Simulation summary

## Cu₄Ge₄Sc₂Zr (Immm, #71)
DFT-r2SCAN results
Sc 3d PDOS at EF (states/eV/Sc atom): 0.45
Zr 4d PDOS at EF (states/eV/Zr atom): 0.84
Cu 3d PDOS at EF (states/eV/Cu atom): 0.073
Ge 4s PDOS at EF (states/eV/Ge atom): 0.013
Ge 4p PDOS at EF (states/eV/Ge atom): 0.15

## Cl₁₂PdRb₄Sb (P4/mmm, #123)
r2SCAN+rVV10 results
Pd 4d PDOS at EF (states/eV/Pd atom): 0.37
Sb 5s PDOS at EF (states/eV/Sb atom): 0.96
Sb 5p PDOS at EF (states/eV/Sb atom): 0.010
Cl 3p PDOS at EF (states/eV/Cl atom): 0.23